DFT results

TiTeS [C2/m] was studied in r²SCAN+rVV10, where its volume equals 24.5 Å³/atom. Within r2SCAN, Co<sub>2</sub>CaSi<sub>3</sub> [Cmcm] is found to have a volume of 14.2 Å³/atom.